| crystal | case | functional | remark | result |
|---|---|---|---|---|
| zinc blende AlN with Sc on 25% of the cation sites | stress-free, one quasi-random Al36Sc12N48 cell | r2SCAN+rVV10 | - | average Bader charge of Al 2.48 e; average Bader charge of Sc 1.87 e; average Bader charge of N -2.33 e |
| amorphous-phase InGaZnO4 | Ga atom (bonded to 5 O; 3.42 Å from the defect) at an O vacancy (charge +2; the missing O was bonded to 3 In and 1 Zn; nearest metals In at 2.2 Å, In at 2.4 Å, Zn at 2.5 Å, In at 2.5 Å and Zn at 3.1 Å) | r2SCAN | not checked against measurements; a learned potential made the glass; without the cell's charged background, about 0.2 eV higher per unit of positive charge; with the core hole its sign may differ | Ga 1s XPS binding energy shift (initial-state approximation) referenced to the mean of all Ga sites in the defect-free film 0.71 eV; initial-state Ga 1s core-level shift (CLS) from the same atom's binding energy in the pristine structure 0.41 eV |
| pristine molybdenum (110) substrate | Cl atom (bonded to 3 Mo of the surface; one of 2 alike) of reacted AlCl3 (split into AlCl (on Mo) and 2 × Cl (on Mo)), at a coverage of 0.89/nm² | r2SCAN ΔSCF on r2SCAN+rVV10 geometries | its lab check passed, but had no case like this; other products may be lower | EB(Cl 2p3/2) (EF = 0, calibrated to one experimental line) 199.42 eV |
| amorphous HfO2 on amorphous SiO2 | O atom (bonded to 4 Hf at 2.07 to 2.31 Å; 5.6 Å into the amorphous HfO2 from the interface) in a stack | HSE06 ΔSCF | atoms' shifts narrowly missed their lab check; one small model of the interface | O 1s core-electron binding energy shift (ΔCEBE), with the a-HfO2 interior average set to zero -0.07 eV |
| reaction cyclo[CCCHCHCH]* → CHCHCCCH* on Co/Si-terminated CoSi(100) precovered with 16.2 Si per nm² | in-plane cell area 1.17 nm² | harmonic transition-state theory on RPBE//rev-vdW-DF2 | the surface itself rearranges; the layer rearranges into a lower form than its reference; the barrier may be far too high, as the path may not begin at the reactant's lowest pose; the layer is metastable | log10 of the forward rate constant in s⁻¹ at 200 °C -20.5; log10 of the forward rate constant in s⁻¹ at 300 °C -14.7; log10 of the forward rate constant in s⁻¹ at 400 °C -10.6 |
| gaseous OsS3 | name: osmium trisulfide | ωB97X-D3(BJ) | - | Hirshfeld charge on Os 0.17 e; Hirshfeld charge on each S atom -0.06 e |
| beta-gallium(III) oxide | W-for-Ga substitution, direction-averaged, octahedral Ga position, defect charge +3, N_defect = 1 x 10^20 cm^-3, carrier scattering of phonons omitted | r2SCAN + T-matrix and Boltzmann transport | this method missed its lab check on dopants that give free carriers; the defect's scattering is probably a little low; the change in the bonds probably reaches beyond the atoms calculated | phonon thermal conductivity at 300 K with defect-induced force-constant changes but no mass difference 11.6 W m-1 K-1 |
| Σ37 (610)[001] symmetric tilt grain boundary in CsCl-type RuAl | - | r2SCAN + Landauer transport | this method missed its lab check on pure metals' clean boundaries | spin-resolved specific resistance (spin up) 1.21 fΩ m²; spin-down specific resistance 1.21 fΩ m² |